{"formula": "ordered Hf0.5Ti1.5Sn", "sg": "P-3m1", "case": "P-3m1 atomic arrangement with 43% mixed pairs", "xc": "r2SCAN meta-GGA", "energy of formation [eV/atom]": -0.32}
{"formula": "TiPbGeO5", "sg": "C2/c", "xc": "r2SCAN meta-GGA", "energy of formation [eV/atom]": -2.32}
{"formula": "Mo2Ga2C", "sg": "P63/mmc", "xc": "r2SCAN meta-GGA", "energy of formation [eV/atom]": -0.17}
{"formula": "Ti5Ta3", "sg": "R32", "xc": "r2SCAN meta-GGA", "energy of formation [eV/atom]": 0.11}
{"formula": "As2Sb2STe5", "case": "two-dimensional crystal", "xc": "DFT (PBEsol)", "energy of formation [eV/atom]": -0.05}
{"formula": "In3As2Sb", "sg": "Immm", "xc": "DFT (PBEsol)", "energy of formation [eV/atom]": -0.03}
{"formula": "Hf4C3O", "sg": "R-3m", "xc": "DFT-LDA", "remark": "doubtful: it includes the strain energy of another functional's geometry", "energy of formation [eV/atom]": -1.52}
{"formula": "SnHgSeTe", "sg": "P3m1", "xc": "SCAN", "remark": "doubtful: it includes the strain energy of another functional's geometry", "energy of formation [eV/atom]": -0.13}
{"formula": "ZnMgPb2S4", "sg": "Pm", "xc": "r2SCAN meta-GGA", "energy of formation [eV/atom]": -0.91}
{"formula": "Rh2SrO6", "sg": "P-31m", "xc": "WC", "energy of formation [eV/atom]": -1.31}
{"formula": "ZnBa2P2", "sg": "Cmc2_1", "xc": "PET-OMAD-S (machine-learned potential)", "energy of formation [eV/atom]": -0.89}
{"formula": "Na2RbP", "sg": "Pmmn", "xc": "SCAN+rVV10", "energy of formation [eV/atom]": -0.40}
{"formula": "Sn3SSeTe", "sg": "C2/m", "case": "C2 atomic arrangement with 57% mixed pairs", "xc": "DFT (PBEsol)", "remark": "doubtful: it relaxed to a cell whose proportions differ from the given one's by over 8%", "energy of formation [eV/atom]": -0.38}
{"formula": "VLaSrO4", "sg": "Cmcm", "xc": "r2SCAN meta-GGA", "energy of formation [eV/atom]": -3.21}
{"formula": "BiIn2Te", "sg": "P4/mmm", "xc": "r2SCAN meta-GGA", "energy of formation [eV/atom]": -0.20}
{"formula": "GaTa2Ge", "sg": "P6_3/mmc", "xc": "vdW-DF-C09", "energy of formation [eV/atom]": 0.09}
{"formula": "Ba2Pt6Si", "sg": "C2/m", "xc": "optB88-vdW", "remark": "doubtful: it includes the strain energy of another functional's geometry", "energy of formation [eV/atom]": -0.53}
{"formula": "GaB4P4Sb", "sg": "Imm2", "xc": "HSE06 hybrid DFT", "remark": "doubtful: it includes the strain energy of another functional's geometry", "energy of formation [eV/atom]": -0.15}
{"formula": "W2ZnLa2Ba2O12", "sg": "R-3", "xc": "HSE06 hybrid DFT", "energy of formation [eV/atom]": -2.81}
{"formula": "Nb6GeSb", "sg": "Pm-3", "xc": "optB88-vdW", "remark": "doubtful: it includes the strain energy of another functional's geometry", "energy of formation [eV/atom]": -0.16}
{"formula": "Ti2SiAsTe2", "sg": "P-4m2", "xc": "optB88-vdW", "energy of formation [eV/atom]": -0.61}
{"formula": "GaRhZr", "sg": "P6_3/mmc", "xc": "DFT (PBEsol)", "energy of formation [eV/atom]": -0.80}
{"formula": "Co3PdSe4S4", "sg": "C2/m", "xc": "r²SCAN+rVV10", "energy of formation [eV/atom]": -0.38}
{"formula": "Zr2PbBaO6", "sg": "Amm2", "xc": "SCAN", "energy of formation [eV/atom]": -3.21}
{"formula": "Bi2SnHg", "sg": "Pm-3m", "xc": "PET-OMat-S (machine-learned potential)", "energy of formation [eV/atom]": 0.12}
{"formula": "SnAgPd2", "sg": "P4/mmm", "xc": "DFT (PBEsol)", "energy of formation [eV/atom]": -0.37}
{"formula": "Al2GaCr", "sg": "I4/mmm", "xc": "DFT (PBEsol)", "energy of formation [eV/atom]": -0.13}
{"formula": "Hg9PbMg2S6Te6", "sg": "Cm", "xc": "HSE06 hybrid DFT", "remark": "doubtful: it includes the strain energy of another functional's geometry", "energy of formation [eV/atom]": -0.35}
{"formula": "Ni3CaSi2", "sg": "P6/mmm", "xc": "DFT-LDA", "remark": "doubtful: it includes the strain energy of another functional's geometry", "energy of formation [eV/atom]": -0.67}
{"formula": "Ga2AgAu2Ni3", "sg": "Amm2", "xc": "PET-OMat-S (machine-learned potential)", "energy of formation [eV/atom]": -0.06}
{"formula": "NbS2", "sg": "Pa-3", "lab value": "NbS2 (phase not stated): formation enthalpy -356 kJ/mol (298.15 K)", "xc": "DFT-LDA", "energy of formation [eV/atom]": -0.84}
{"formula": "BiIn2Se", "sg": "R-3m", "xc": "r²SCAN+D4", "energy of formation [eV/atom]": -0.24}